W2Mo2SeS3Te4, sheet by DFT (PBE) (remark: doubtful) → ionization potential (IP) 5.66 eV